compound, system, functional, remark, result
F-covered bixbyite In2O3(111) with 3.4 F atoms per nm², "reaction In* + 3 F* + 2 Zn(C2H5)2(g) → In vacancy + InF(C2H5)2(g) + 2 ZnF(C2H5)(g) at a top In atom (originally bonded to 3 O and 3 F), 1.78 nm² surface cell", RPBE//r2SCAN+rVV10, r2SCAN+rVV10 missed its lab check on which materials etch, overall energy of reaction per atom etched 2.79 eV
gas-phase atomization of CrO to Cr + O, -, B2GP-PLYP-D3(BJ)//ωB97X-D3(BJ), not checked against measurements; spin-contaminated, BDE at 0 K 3.96 eV